We ran TPSS on Zr2TaNbN4 (Cm) (superlattice with 1/1 periodicity) and found that its N(E) within ~0.4 eV of EF is 0.347 states/eV per atom.

We ran HSE06@PBE on ordered Ta0.5Nb0.5N (Imm2) (superlattice with 1/1 periodicity) and found that its calculated band-gap energy is 0.90 eV.

We ran r2SCAN+D3(BJ) on ZrSnSe2S2 (Cm) (superlattice with 1/1 periodicity) and found that its N(E) within ~0.4 eV of EF is 0.111 states/eV per atom.

We ran DFT (LDA) on CdHgZn2S2Se2 (P3m1) (superlattice with 1/1 periodicity) and found that its CBM effective mass is 0.06 m_e.